PBEsol predicts that orthorhombic VC (vanadium monocarbide) (space group Cmcm) has a N(E) within ~0.2 eV of E_F of 0.502 states/eV per atom, an avg. Fermi velocity v_F of 4.614 10⁵ m/s, a direction-averaged Drude plasma frequency of 6.327 eV and a ⟨ρλ⟩ (orientational average) of 6.626 10⁻¹⁶ Ω m².